According to PBE, the (11-20) surface of Ga2NAs (R3m) (film thickness 3.6 Å) (remark: doubtful: it includes the strain energy of another functional's geometry) has an E_surf of 0.11 J/m^2.

According to r²SCAN, the (100) surface of Sr2GaTaO6 (I4/m) (8.3 Å film) has an E_surf of 1.45 J/m^2.

At the SevenNet-l3i5 (machine-learned potential) level, the (10-10) surface of NiAs-type RhBi (film thickness 7.2 Å) shows an E_surf of 0.67 J/m^2.

At the PBEsol level, the (11-20) surface of LiScS2 (P-6m2) (film thickness 8.7 Å) shows an E_surf of 0.42 J/m^2.

According to PBE, the (11-20) surface of ordered Mg0.5Cd0.5Se0.75Te0.25 (P3m1) (film thickness 4.4 Å) has an E_surf of 0.24 J/m^2.

At the PET-OMAD-S (machine-learned potential) level, the (11-20) surface of HfWN2 (P-6m2) (5.5 Å film) shows an E_surf of 1.05 J/m^2.

At the PBEsol level, the (11-20) surface of ordered Zr0.5Ti0.5N (P-6m2) (film thickness 4.6 Å) shows an E_surf of 2.77 J/m^2.

At the PBEsol level, the (110) surface of B1 cadmium monoxide (film thickness 5.0 Å) shows an E_surf of 1.43 J/m^2. Measurements on CdO (Fm-3m) find a mean surface energy of 0.5 J/m² (rough surface enthalpy from heat of dissolution of powder, heat of solution calorimetry).